Simulation summary

the reaction MoO2Cl2* → MoOCl2* + O* on Mo(321) precovered with 10.8 H per nm², 1.11 nm² cell by harmonic transition-state theory on RPBE//rev-vdW-DF2 (remark: a pose with a barely broken bond is lower; an adsorbed state may be short-lived; it may split as it lands; the layer rearranges into a higher form than its reference, and a lower one may exist; may be too fast, as any rise to the separated fragments isn't counted) → log10 k_fwd (s⁻¹) at 200 °C 9.6, log10 k_fwd (s⁻¹) at 300 °C 10.3, log10 k_fwd (s⁻¹) at 400 °C 10.7
c-silicon, V_Si center, total spin moment of 1 μB in the +1 charge state and 0 μB in the 0 charge state by r2SCAN meta-GGA (remark: the spin is unsure; a lower electronic state was found; the carrier changes its orbital on the way; other motions may carry the capture; may be wrong, to judge by measurements; from an extrapolated curve; such barriers missed their lab check, and real ones can be far lower) → Marcus electron-capture barrier, q = +1 0.16 eV
the reaction CH2CH* → C2H2* + H* on Rh(111) by harmonic transition-state theory on RPBE//rev-vdW-DF2 → log10 k_fwd (s⁻¹) at 200 °C 10.8, log10 k_fwd (s⁻¹) at 300 °C 11.1, log10 k_fwd (s⁻¹) at 400 °C 11.4, log10 of the reverse rate coefficient in s⁻¹ per surface site at 300 °C, for unit coverages of the reacting species 7.4
reaction SiClOCH(CH2N(CH3)2)(CH3)* → SiOCH(CH2N(CH3)2)(CH3)* + Cl* on Ni/Si-terminated NiSi(010) (axes b < a < c) by rev-vdW-DF2 (remark: this method missed its lab check; the surface itself rearranges) → energy barrier for the surface reaction from the adsorbed initial state 0.36 eV
gaseous Rh(Me-amd)(C2H4)2, name: (N,N'-dimethylacetamidinato)bis(ethylene)rhodium by r²SCAN-D4//ωB97X-D3(BJ) (remark: not checked against measurements) → VIE 6.97 eV, adiabatic ionization potential 6.53 eV, AEA 0.20 eV, vertical electron detachment energy of the anion 2.11 eV
InCl2(H2O)–AsH2 + H2O (aqueous In–As cleavage, InAs cluster model), extra explicit H2O: 3, medium: pure water, reaction: hydrolysis by B3LYP-D4/C-PCM (remark: this method missed its lab check; the metal has fewer neighbors than in many solids, so may react far more easily than its film; the metal may hold too few waters; ωB97M-V's barriers on metals are below measured ones) → ΔG at 25 °C from the lower to the upper of the two points defining the ωB97M-V barrier 79.2 kJ mol⁻¹
uncovered AlN(10-10) substrate, recoil ejection of Al from the surface, 0.93 nm² slab at 0 K, Al launched along the outward normal from 0.21 Å below the top atom, 3 bonds to substrate N by RPBE on r²SCAN geometries (remark: not checked against measurements) → energy cost of removing a neutral aluminum atom with all atomic positions fixed 10.60 eV
two-atom system of uncharged Cu and Pb in free space, screened-to-unscreened ratio of the internuclear potential, for the lowest state found by scalar-relativistic r²SCAN (remark: not checked against measurements; lacks spin-orbit coupling, which matters here) → screening function at an interatomic distance of 1.6 Å 0.000536, screening function at an interatomic distance of 1.8 Å 0.000163, screening function at an interatomic distance of 2 Å -2.27e-05, screening function at an interatomic distance of 2.2 Å -0.000112
CrB-type scandium monosilicide [Cmcm, orthorhombic], r2SCAN-relaxed structure, c < a < b by PBEsol + Boltzmann transport with a constant mean free path (remark: not checked against measurements) → orbital contribution to the transverse MR ratio (3-axis avg., B·λ = 100 T·nm) 0.59 %, orbital contribution to the transverse MR ratio (3-axis avg., B·λ = 1000 T·nm) 27 %, longitudinal orbital MR (three-axis average, field × mean free path = 100 T nm) 0.35 %, longitudinal orbital MR (three-axis average, field × mean free path = 1000 T nm) 15 %
pristine monoclinic ZrO2(-111), O atom (bonded to H and C, and to Zr of the surface) of intact adsorbed HCOOH, coverage 0.75 × 10¹⁴ cm⁻² by r²SCAN ΔSCF on r²SCAN+rVV10 geometries (remark: its lab check passed, but had no case like this; at best metastable, as a reacted form is lower) → O 1s XPS peak position on a binding-energy scale zeroed at the adsorbate-free surface's vacuum level and calibrated with one measured line 538.50 eV, O 1s CLS relative to the substrate component 3.36 eV, ΔBE_initial(O 1s) vs. substrate peak 1.78 eV, final-state term of ΔEB(O 1s) relative to the substrate peak 1.58 eV
amorphous InGaZnO4 cooled from the melt at 270 K/ps, O vacancy (charge +1; the missing O was bonded to 1 In, 1 Ga and 2 Zn; nearest metals Ga at 1.7 Å, In at 2.4 Å, Zn at 2.4 Å, Zn at 2.9 Å and Zn at 3.4 Å) by LAK on r²SCAN geometries (remark: not checked against measurements; a learned potential made the glass; the structure isn't a minimum in HSE06; this form is never the stable one in HSE06) → root-mean-square width of the entire electron spin resonance spectrum arising from indium, gallium and hydrogen hyperfine interactions 66.0 mT, overall ESR hyperfine broadening from In, Ga and H nuclei (standard deviation σ, single dominant nucleus excluded) 25.4 mT, spin participation ratio (as a fraction of a cell of about 170 atoms) 0.048
beta-silicon nitride [P6_3/m, hexagonal], S_N center, charge -2, spin 1/2, on the N site with 3 Si at a mean 1.74 Å, about C1 symmetry, nucleus: S with 2 Si at 2.21 to 2.22 Å, part of the defect, 2.21 Å from the atom with the most spin by DD-PBE0 on HSE06 geometries (remark: this charge is never the stable one) → quadrupole coupling constant (QCC) eQV_zz/h for sulfur-33 13.8 MHz, Voronoi spin population of the atom 0.137 electrons
gas-phase dissociation Si(NMe2)2(NEtMe)⁺ → Si(NMe2)2 + NEtMe⁺ (rearranged) by ωB97M-V//ωB97X-D3(BJ) (remark: not checked against measurements) → D(0 K) 2.31 eV
Ti2AlC [P6_3/mmc, hexagonal], one H atom captured by the Al monovacancy, nearest neighbors of H: 3 Ti by r2SCAN meta-GGA → d_min(H-Ti) 1.95 Å, off-centre distance of hydrogen from the closest ideal aluminum site (vacated) 1.37 Å
pristine (100) surface of TiN, reaction [C4H10O3Si]H* + MoO2Cl2 → [C4H10O3Si]MoOCl2(OH)* at a full inhibitor layer of butyltrihydroxysilane (bound by Si(nBu)(OH)3 → SiC4H11O3* + ½ H2; 5.6 per nm²), 1.78 nm² supercell by r²SCAN+rVV10 (remark: not checked against measurements) → energy of the adsorbed products relative to the separated reactants 1.61 eV
CHCHCHCHCHCH adsorbed on Cu(111) by r²SCAN+rVV10//rev-vdW-DF2 (remark: the same calculation in rev-vdW-DF2 missed its lab check) → E_f (vs. CH4(g), H2(g)) 8.02 eV
two-atom system of uncharged Nb and Tl in free space, energy: CM frame, scattering: classical, potential: repulsive part, state: lowest found by scalar-relativistic Hartree-Fock (remark: not checked against measurements) → transport cross section at 100 eV 5.75 Å², transport cross section at 300 eV 3.61 Å², transport cross section at 1000 eV 2.07 Å², transport cross section at 3000 eV 1.15 Å²
electron-induced ion-pair dissociation of gaseous Ni(C2H4)(CO) into CO⁺ and Ni(C2H4)⁻ by ωB97M-V//ωB97X-D3(BJ) (remark: not checked against measurements; the double hybrid and the other functionals disagree) → thermodynamic energy threshold E_thr at 0 K 15.89 eV
the gas-phase reaction IrHF2 → IrF + HF by transition-state theory on PBE0-D3(BJ) (remark: not checked against measurements; the saddle lies below the separated products; spin-orbit coupling is treated only roughly) → log10(k∞/s⁻¹) at 200 °C -7.2, log10(k∞/s⁻¹) at 300 °C -3.1, log10(k∞/s⁻¹) at 400 °C -0.2
reaction PO2I(g) → POI(g) + O(g) by CCSD(T)//ωB97X-D3(BJ) (remark: not checked against measurements) → bond dissociation energy (BDE) at 0 K 4.99 eV
gas-phase reaction Br2 → 2 Br by a collision-limit estimate on r²SCAN-D4//PBE0-D3(BJ) with Lindemann falloff (remark: not checked against measurements) → log10 of an upper bound on the rate constant in s⁻¹ at 300 °C, in 100 Pa of N2 -10.4
polar orthorhombic (Pca21) Hf0.5Zr0.5O2 with Y on 12.5% of the cation sites and compensating vacancies on 3.12% of the O sites, (001) film at 0% biaxial strain, one quasi-random Hf14Zr14Y4O62 cell by HSE06 on r²SCAN+rVV10 geometries (remark: not checked against measurements) → theoretical bandgap energy (counting any defect levels) 5.32 eV
ZnO (space group P63mc) with 2.08% Ga occupancy of the Zn sites (8.8×10²⁰ Ga atoms per cm³), periodic dopants in charge state q = 0, undoped lattice parameters from r2SCAN, w/o SOC by r2SCAN meta-GGA (remark: the same calculation in HSE06 missed its lab check) → theoretical Δ(EC − EV) of the pristine host with the same density n of jellium-compensated electrons -0.018 eV, blue shift of the absorption edge of the undoped host at the same electron concentration in jellium 1.162 eV, optical mass m_opt with the donors replaced by host atoms and jellium at the same free-electron count 0.437 m_0, intraband plasma frequency of the pure host at equal electron doping with a homogeneous neutralizing background 1.67 eV
amorphous In-Ga-Zn oxide (In:Ga:Zn = 2:2:1), O atom (bonded to 1 In and 2 Ga; 2.72 Å from the defect) at interstitial H (charge -1; as H on metal; nearest metals Zn at 1.7 Å, Ga at 1.7 Å, Ga at 3.1 Å, Ga at 3.4 Å and Zn at 3.5 Å) by LAK on r²SCAN geometries (remark: such values missed their lab check; a learned potential made the glass; usually not the lowest form at this charge) → electric quadrupole coupling constant C_Q of the O-17 nucleus 5.39 MHz